First-principles data

rhombohedral Ni₃InSnS₂ (space group #166), neutral In-site vacancy, 28-atom cell, from the pure elements by LDA (remark: doubtful: it includes the strain energy of another functional's geometry) => formation energy 1.97 eV
orthorhombic SrPb₂F₆ (001) (space group #71), 18.6 Å film by r²SCAN => ionization energy 6.49 eV
tetragonal HfZr₂Ag (110) (space group #123), 4.4 Å film by r2SCAN+D3(BJ)-ATM => density of states within about 0.2 eV of the Fermi level 1.105 states/eV per atom
cubic Fr₂NaTlF₆ (space group #225), neutral Tl-site vacancy, 40-atom cell by r²SCAN (remark: doubtful: the cell's symmetry or starting geometry may have kept it from a lower structure) => mean outward shift of the defect site's first shell of neighbours 0.182 Å, largest shift of a host atom 0.208 Å
In2SbP (space group P-4m2) by r²SCAN => shear modulus (Hill average) 26.48 GPa, Young's modulus (Hill average) 68.14 GPa, energy of mixing from InP and InSb in the F-43m structure 55.04 meV/atom, Poisson's ratio (Hill average) 0.287, longitudinal speed of sound in a polycrystal 4.106 km/s, transverse speed of sound in a polycrystal 2.245 km/s
trigonal Sr₃Si₅ (space group #157), neutral interstitial H atom, 24-atom cell, from the pure elements by PET-OMAD-S (machine-learned potential) => formation energy -0.05 eV
orthorhombic Pt₅Ni (010) (space group #65), 11.6 Å film by HSE => net magnetic moment 0.38 μB/atom
tetragonal Ti₃Ag (space group #129) by HSE03 => density of states within about 0.2 eV of the Fermi level 0.894 states/eV per atom
trigonal TaNb₂VN₄ (space group #156), neutral Nb-site vacancy (site 2 of 2), 32-atom cell by GGA-PBEsol => density of states within about 0.4 eV of the Fermi level 0.268 states/eV per atom
tetragonal Pd₂CuIn (space group #123), Fe substituting for Cu, 1 in 8 by HSE12s => density of states within about 0.4 eV of the Fermi level 0.220 states/eV per atom, spin polarisation near the Fermi level 0.80 %, net spin moment of the cell 3.826 μB, largest spin moment on one atom 3.744 μB
monoclinic TaWReS₆ (space group #8), two-dimensional crystal, 3 layers by vdW-DF2 => cleavage energy 0.32 J/m2
Ba3In2Ge2 (space group Immm), (100) surface, 4.5 Å film by WC (remark: doubtful: it includes the strain energy of another functional's geometry) => surface energy 0.71 J/m2
trigonal Ti₄CSb₂P (space group #164) by r²SCAN => lattice constant a 3.409 Å, lattice constant c 13.05 Å
tetragonal Y₂Pd₂In (100) (space group #127), 15.3 Å film by MS-B86bl (remark: doubtful: it includes the strain energy of another functional's geometry) => surface energy 1.34 J/m2
tetragonal Mg₄Ag₃Ga (space group #123), Cd substituting for Ag (site 2 of 2), 1 in 12 by optB86b-vdW (remark: doubtful) => density of states within about 0.4 eV of the Fermi level 0.286 states/eV per atom
tetragonal RbNaMg₂P₂ (space group #99), neutral P-site vacancy (site 1 of 2), 24-atom cell, from the pure elements by AM05 (remark: doubtful: it includes the strain energy of another functional's geometry) => formation energy 3.21 eV